{"formula": "Sn3AlBa", "sg": "I4mm", "xc": "r2SCAN", "net magnetization [Bohr magnetons per atom]": 0.0}
{"formula": "BiBa2SbO6", "sg": "R-3", "xc": "r2SCAN", "net magnetization [Bohr magnetons per atom]": 0.0}